Calculated properties

- nickel manganese telluride (NiMnTe$_{3}$) in R-3: r2SCAN+rVV10 mass per unit volume 7.13 g/cm^3, energy above the convex hull of competing phases 110 meV/atom, cohesive energy 3.44 eV/atom, DOS at the Fermi level 0.56 per eV per atom
- Al2Sb3F15 in P31m: hybrid DFT (HSE06) computed smallest direct gap 6.80 eV, computed E$_{g}$^SOC 6.65 eV
- vanadium iron boride (V$_{5}$Fe$_{4}$B$_{2}$) in Cmmm: DFT (r2SCAN) magnetic moment per atom 0.39 μ_B/atom
- carbon subsulfide in Cmce: r2SCAN+rVV10 mass per unit volume 1.62 g/cm^3, energy above the convex hull of competing phases 661 meV/atom, cohesive energy 5.20 eV/atom
- Sr2PbSn in Amm2: DFT (r2SCAN) formation energy -0.75 eV/atom
- silicon disulfide in P4$_{2}$/nmc: DFT (r2SCAN) bulk modulus K 28 GPa
- GeRu$_{2}$O$_{6}$ in P2/c: DFT (r2SCAN) mass per unit volume 6.74 g/cm^3, energy above the convex hull of competing phases 8 meV/atom, cohesive energy 5.12 eV/atom
- zinc beryllium sulfide (ZnBeS$_{2}$) in R3m: DFT (r2SCAN) magnetic moment per atom 0.00 μ_B/atom